Computed values

Formula & Symmetry & System & Theory & Remark & Result \\
\hline
the reactant complex of the gas-phase ligand exchange BHCl2 + AlH3 → BH2Cl + AlH2Cl & - & singlet & ωB97X-D3(BJ) & - & S − S(separated reactants) at 298 K and 1 bar -150.6 J/(mol K); r(B–Al) for the extra bond linking the two reactants 2.20 Å; B-Al Mayer bond order (extra bond between the reactants) 0.38; r(H–Al) for the extra bond linking the two reactants 1.75 Å; H-Al Mayer bond order (extra bond between the reactants) 0.42; Hirshfeld partial charge summed over the first reactant's atoms -0.21 e \\
bare Re(0001) substrate & - & ordered monolayer of the amine C4H11N (R-NH2 → RNH2*, R = butyl), 3.81 molecules per nm², 1 per cell & BEEF-vdW on rev-vdW-DF2 geometries & not checked against measurements & SAM formation energy per molecule vs the unfunctionalized surface and gas-phase precursor (negative if exothermic) -0.89 eV; WF of the uncoated surface 5.24 eV \\
protolytic elimination of HCl from SiCl(CH₃)₃ + PH₃ to form CH₃Si(CH₃)₂PH₂ in the gas phase & - & - & ωB97M-V//ωB97X-D3(BJ) & this method missed its lab check on activation energies & H(TS) − ΣH(isolated starting reactants) at 298 K for step 2 of 2 on the singlet path 160.6 kJ/mol \\
amorphous In-Ga-Zn oxide (In:Ga:Zn = 2:1:3) & - & Zn atom (bonded to 4 O; 3.12 Å from the defect) at interstitial H (charge -1; as H on metal; nearest metals Ga at 1.6 Å, Zn at 1.9 Å, Zn at 3.1 Å, In at 3.2 Å and In at 3.3 Å) & DFT-r2SCAN & such values missed their lab check; a learned potential made the glass; usually not the lowest form at this charge; includes a lasting rearrangement of the glass & zinc-67 quadrupolar coupling C_Q 20.0 MHz; asymmetry parameter η of the electric field gradient tensor 0.52 \\
Mg-substituted bare GaN(101̄0) (single Mg, nearest same-type top-layer site not bonded to the reaction site) & - & reaction NH3(g) → NH2* + H* (dissociative adsorption; NH2 goes to the Ga atom and H to the N atom) at two bonded surface atoms (bare Ga and bare N), 1.32 nm² cell & transition-state theory on r2SCAN+rVV10 & this method missed its lab check on barriers; the adsorbed state is at another site & log10[k(700 °C)/s⁻¹], starting from the adsorbed state 9.0; log10[k(900 °C)/s⁻¹], starting from the adsorbed state 9.8; log10[k(1100 °C)/s⁻¹], starting from the adsorbed state 10.3 \\
Q³ α-cristobalite SiO₂(101) surface (4.9 SiOH nm⁻²) & - & band of the O-H stretch of weakly hydrogen-bonded OH bonded to Si (2 modes per cell) at the reacting site after the step O-H* + SiMe3(NMe2) → O-SiMe3* + HNMe2, 1.6 nm² cell & r2SCAN+rVV10 & the product may have lower forms & ⟨d⟩ of the stretching bonds 0.963 Å; interatomic force constant along the bond axis, from the Cartesian Hessian 49.0 eV/Å²; hydrogen-bonding distance H···C/O 2.54 Å \\
hexagonal La₂O₃ & - & aluminum–fluorine defect pair (Al(La)–F(O)), charge 0, spin 1/2, on the O site with 6 La at a mean 2.73 Å, about C1 symmetry, nucleus: Al with 4 O at 1.79 to 1.81 Å, part of the defect, 3.95 Å from the atom with the most spin & DD-PBE0 on HSE06 geometries & the cell is far too small for this state & quadrupole coupling constant CQ(²⁷Al) 8.14 MHz; net spin within the atom's Voronoi cell 0.004 electrons \\
ZrSi₂ & Cmcm & cadmium-on-zirconium substitution (Cd(Zr)), rich limits set by the pure elements or spontaneous vacancies, ignoring other compounds & optB86b-vdW on r2SCAN geometries & not checked against measurements & defect formation energy of dissolved Cd, Zr-rich chemical potentials, bulk Cd reference 4.63 eV; defect formation energy of dissolved Cd, Si-rich chemical potentials, bulk Cd reference 2.62 eV \\
HfZrO₄ & Pc & yttrium–hydrogen defect pair (Y(Hf)–Hᵢ), an ordered alloy, in its lowest form at each charge & DFT-HSE06 & not checked against measurements & lowest eigenvalue of the elastic dipole tensor in charge state 0 (positive for lattice expansion) 7.6 eV; intermediate principal elastic dipole component, charge 0 (sign convention: positive = expansive) 11.5 eV; largest eigenvalue of the defect force-dipole tensor at charge 0 (positive when the defect expands the lattice) 13.3 eV \\
a 4-layer stack of WSi2N4 in AbBcBbA CaAbAaC AbBcBbA BcCaCcB stacking & - & sites lettered from the bottom, anions in capitals & DFT (LDA) & not checked against measurements & vertical distance between the adjacent surface atomic planes of layers 1 and 2, counted from the bottom 2.999 Å; vertical distance between the adjacent surface atomic planes of layers 2 and 3, counted from the bottom 2.997 Å; vertical distance between the adjacent surface atomic planes of layers 3 and 4, counted from the bottom 3.000 Å \\
rock-salt MgO & - & sodium–sodium defect pair (Na(Mg)–Na(Mg)), charge 0, spin 1, about D2h symmetry, nucleus: Na with 6 O at 2.20 to 2.30 Å, part of the defect, 2.3 Å from the atom with the most spin, mean of 2 alike & DFT-HSE06 & HSE06, which gave the structure, may spread the hole too far & ²³Na nuclear quadrupole coupling constant -3.74 MHz; ηQ 0.78; net spin within the atom's Voronoi cell 0.009 electrons; spin-up minus spin-down s occupation in the atom's PAW sphere -0.002 electrons; atomic p spin population ρp (PAW sphere) 0.002 electrons \\
the reaction O2* → 2 O* on Ir(111) precovered with 7.8 CO per nm² & - & 1.03 nm² cell & harmonic transition-state theory on RPBE//rev-vdW-DF2 & - & log10 k_fwd (s⁻¹) at 200 °C 10.9; log10 k_fwd (s⁻¹) at 300 °C 11.3; log10 k_fwd (s⁻¹) at 400 °C 11.6; log10 kb (s⁻¹ per site, unit coverages) at 300 °C -5.7 \\
vapor-phase conversion of CuI into CuH(CH₃O)I via CH₃OH oxidative addition & - & - & transition-state theory with Eckart tunneling on ωB97M-V//ωB97X-D3(BJ) & this method missed its lab check on rates; needs a change of spin, so may be far slower; may be far slower at low pressure; a path in another spin may be far faster & log₁₀ k∞ at 100 °C (triplet PES, k∞ in cm³ molec⁻¹ s⁻¹) -52.8; log₁₀ k∞ at 200 °C (triplet PES, k∞ in cm³ molec⁻¹ s⁻¹) -44.4; log₁₀ k∞ at 300 °C (triplet PES, k∞ in cm³ molec⁻¹ s⁻¹) -38.8; log₁₀ k∞ at 400 °C (triplet PES, k∞ in cm³ molec⁻¹ s⁻¹) -34.8 \\
the aqueous equilibrium [Sc(C4H5O6)(H2O)6]²⁺ ⇌ [Sc(C4H4O6)(H2O)4]⁺ + 2 H2O + H⁺ & - & ligand, in any protonation state: L-tartrate & r2SCAN-D4/SMD//B3LYP-D4 with no outer waters and a literature proton hydration energy & the same calculation in ωB97M-V/SMD missed its lab check; the method's mean absolute error on like measurements is 4.0 log units & acid dissociation constant (pKa) at 25 °C -5.4 \\
gaseous RuF2(CO) & - & name: carbonyldifluororuthenium & G0W0@ωB97X-D3(BJ)//ωB97X-D3(BJ) & not checked against measurements & binding energy of the occupied level numbered 1 from the HOMO, degenerate sets counted once 9.8 eV; binding energy of the occupied level numbered 2 from the HOMO, degenerate sets counted once 10.5 eV; binding energy of the occupied level numbered 3 from the HOMO, degenerate sets counted once 10.9 eV; binding energy of the occupied level numbered 4 from the HOMO, degenerate sets counted once 11.1 eV; binding energy of the occupied level numbered 5 from the HOMO, degenerate sets counted once 11.5 eV; binding energy of the occupied level numbered 6 from the HOMO, degenerate sets counted once 12.0 eV \\
Mo single atom + V_Te(top) in free-standing 1H-MoTe₂ monolayer & - & - & HSE06+rVV10 on r2SCAN+rVV10 geometries & the same calculation in r2SCAN+rVV10 missed its lab check & E_sheet + E_free atom − E_sheet+atom at the most stable site 4.69 eV; relative energy of the permeation transition state (reference: isolated atom) -2.53 eV; energy of the lowest-energy site referenced to the adatom on the pristine sheet -3.52 eV; energy change from an adatom on the pristine sheet to the transition state for crossing the sheet -1.35 eV \\
β-Si₃N₄(0001) (NH₂: 6.0 nm⁻², NH: 6.0 nm⁻²) & - & band of the twist of NH2 bonded to Hf and Si (mixed with the wag of NH2 bonded to Hf and Si; 2 modes per cell) at the reacting site before the step N-HfCl3* + N2H4 → N-HfCl2(NHNH2)* + HCl (earlier: HfCl4 binds at N-H and loses Cl as HCl), 1.5 nm² cell & DFT-PBEsol & not checked against measurements; rough, from few k-points & in-plane IR intensity per cell (x + y) 200 km/mol \\
NiSi₂(1 0 0) slab & Fm3̄m & fluorite-type structure, 16.2 Å slab, relaxed in the 1×1 cell, cut between atomic planes 1.35 Å apart, with Si outermost on one side and Ni on the other, on the side cut with Si outermost, for the Ni atom 1.51 Å below the outermost atom & DFT-r2SCAN & - & z − z_bulk (z along the outward surface normal) -0.13 Å; in-plane shift Δr∥ from the bulk lattice site 0.00 Å; Bader charge -0.97 e; shortest nickel-silicon distance 2.271 Å \\
bixbyite In₂O₃ & Ia3̄ & tin–zinc defect pair (Sn(In)–Zn(In)), charge 0, on the In site with 6 O at 2.13 to 2.23 Å and the In site with 6 O at 2.18 Å & DFT-r2SCAN & - & average net Bader charge of 2 oxygen atoms at a distance of 1.4 Å from the defect centre -1.29 e; Bader charge of one O atom 2.6 Å from the defect center -1.30 e; Bader charge of one O atom 2.7 Å from the defect center -1.28 e; average net Bader charge of 2 oxygen atoms at a distance of 2.8 Å from the defect centre -1.29 e; average net Bader charge of 2 indium atoms at a distance of 2.9 Å from the defect centre 1.93 e; Bader charge of one O atom 3.1 Å from the defect center -1.28 e \\
OH/H-terminated Si(100)-(2×1) (one of each per dimer, all OH on the same side of the dimer row) & - & P atom (in Cl2P; bonded to 2 Cl, and to Si of the surface) of reacted PCl3 (split into Cl2P (on Si) and Cl (on Si)), coverage 0.85 per nm² & HSE06 ΔSCF on r2SCAN+rVV10 geometries & its lab check passed, but had no case like this; the surface is metastable, as it has a lower form; other products may be lower; less sure, as electrons probably drifted into a level that the hole pulls down & P 2p3/2 binding energy (referenced to the vacuum level of the adsorbate-free surface, calibrated to one measured line) 136.17 eV \\
CoAl & Pm-3m & in tension along [110], other stresses relaxed & RPBE & - & σ_true at 1% tensile strain 2.75 GPa; σ_true at 2.5% tensile strain 6.77 GPa; σ_true at 5% tensile strain 12.8 GPa; σ_true at 7.5% tensile strain 18.0 GPa; σ_true at 10% tensile strain 22.3 GPa \\
reactant complex of the gas-phase ligand exchange SiH(N(CH3)2)3 + Al(CH3)3 → SiH(CH3)(N(CH3)2)2 + Al(N(CH3)2)(CH3)2 & - & singlet & r2SCAN-D4//ωB97X-D3(BJ) & not checked against measurements & enthalpy minus the summed enthalpies of the isolated reactants, all at 298 K -79.5 kJ/mol \\
adsorbate-free Ru(0001) & - & band of the W-F stretch of F bonded to W (one mode per cell) at the reacting site after the step WF4* → WF3* + F* (earlier: WF6 dissociates at its bond to F, then the fragment gives F to the face), 1.0 nm² cell & DFT-PBEsol & not checked against measurements; the product may have lower forms & out-of-plane IR intensity per cell 90 km/mol \\
gaseous Cr(CO)4(NH3)⁻ & - & doublet, anion of: amminetetracarbonylchromium & ωB97X-D3(BJ) & - & zero-point energy 1.930 eV \\